First-principles data

Compound & System & Method & Remark & log₁₀(k/s⁻¹) for the lowest-barrier hop of the excess oxide ion, q = -2, 100 °C & log₁₀(k/s⁻¹) for the lowest-barrier hop of the excess oxide ion, q = -2, 250 °C & log₁₀(k/s⁻¹) for the lowest-barrier hop of the excess oxide ion, q = -2, 400 °C \\
\hline
O_i in low-density a-InGaZnO$_{4}$ (ρ = 5.53 g/cm³) & averaged over sites & HISS + transition-state theory with r2SCAN prefactors & a learned potential made the glass; not checked against measurements; it may sooner change its charge at some sites; a lower hop is often missed & -2.1 & 2.2 & 4.6 \\